Simulation summary

SrAl (11-20) (space group #166) (d_slab = 11.2 Å) was studied in PBEsol, where its density of states within about 0.2 eV of the Fermi level equals 0.931 states/eV per atom.
Within PBEsol, the (11-20) surface of NiAu2Sb6 (space group P-31m) (13.6 Å film) is found to have a density of states within about 0.2 eV of the Fermi level of 0.467 states/eV per atom.
Ir4Rh (space group R-3m) was studied in HSE12s, where its density of states within about 0.2 eV of the Fermi level equals 0.755 states/eV per atom.
Ru3Ir2Ni (space group P3m1) was studied in r2SCAN, where its density of states within about 0.2 eV of the Fermi level equals 1.015 states/eV per atom.
BaAg₃Sn (space group #107) was studied in r2SCAN, where its density of states within about 0.2 eV of the Fermi level equals 0.395 states/eV per atom.
A two-dimensional (2D) nanosheet of MoVS₄ (space group #8) (number of layers: 1) was studied in SCAN+rVV10, where its density of states within about 0.2 eV of the Fermi level equals 0.463 states/eV per atom.
The (100) surface of MnCu2Zn6 (space group C2/m) (10.5 Å film) was studied in HSE06 (remark: not the ground state), where its density of states within about 0.2 eV of the Fermi level equals 0.312 states/eV per atom, its spin polarisation near the Fermi level equals -10.59 % and its largest spin moment on one atom equals 4.159 μB.
Within TM, YbPb₃ (space group #221) is found to have a density of states within about 0.2 eV of the Fermi level of 0.351 states/eV per atom.
Within SOGGA, VHfTaC₃ (110) (space group #107) (d_slab = 4.4 Å) is found to have a density of states within about 0.2 eV of the Fermi level of 0.470 states/eV per atom.
Y₃Se₂ (10-11) (space group #167) (d_slab = 5.7 Å) was studied in PBEsol, where its density of states within about 0.2 eV of the Fermi level equals 0.891 states/eV per atom.
Cu₂InSn (100) (space group #59) (d_slab = 8.1 Å) was studied in LDA (remark: doubtful), where its density of states within about 0.2 eV of the Fermi level equals 0.465 states/eV per atom.
Pd4CuAl3 (space group P4/mmm) was studied in r2SCAN+SOC (remark: doubtful), where its density of states within about 0.2 eV of the Fermi level equals 0.294 states/eV per atom.